First-principles data

When the reaction RhCl(CO)2* + H* → Rh(CO)2* + HCl* on Rh(211) precovered with 11.2 H per nm² (lateral cell area: 1.07 nm²) is calculated with rev-vdW-DF2 (remark: the barrier may be too low, as DFT didn't follow the whole path; DFT didn't follow the whole path), the dTS(Rh-Cl), breaking bond is 3.77 Å, the length of the forming Cl-H bond in the transition state is 1.31 Å, the magnitude of the imaginary vibrational wavenumber at the saddle point, slab kept rigid is 135 cm^-1, the transition-state net Bader charge of the adsorbate is -0.10 e and the ΔZPE‡ (forward) is -0.01 eV.